First-principles data

r²SCAN+rVV10 shifted to the HSE06 gap gives Rb2OsCl5F (space group I4mm) a refractive index at 589 nm (E ⊥ c) of 1.88 and a n_c(589 nm) of 1.87.